Simulation summary

According to ωB97M-V//ωB97X-D3(BJ), the gas-phase ligand exchange Pt(CH3)3Cp + SiH2Cl2 → Pt(CH3)2CpCl + SiH2ClCH3 (remark: not checked against measurements) has a Gibbs free energy of the products relative to the reactants at 100 °C and 1 bar of 19.0 kJ/mol, a Gibbs free energy of the products relative to the reactants at 200 °C and 1 bar of 19.2 kJ/mol, a Gibbs free energy of the products relative to the reactants at 300 °C and 1 bar of 19.3 kJ/mol and a Gibbs free energy of the products relative to the reactants at 400 °C and 1 bar of 19.4 kJ/mol.
According to ωB97M-V//ωB97X-D3(BJ), the gas-phase reaction Ru(C2H5)Cp(CO)2 + SiCl(OSiH3)3 → RuCpCl(CO)2 + Si(OSiH3)3(CH2CH3) (second reactant: a molecular model of a chloride; surface modeled: silica) (remark: not checked against measurements) has a Gibbs free energy of the products relative to the reactants at 100 °C and 1 bar of -6.2 kJ/mol, a Gibbs free energy of the products relative to the reactants at 200 °C and 1 bar of -6.6 kJ/mol, a Gibbs free energy of the products relative to the reactants at 300 °C and 1 bar of -7.1 kJ/mol and a Gibbs free energy of the products relative to the reactants at 400 °C and 1 bar of -7.7 kJ/mol.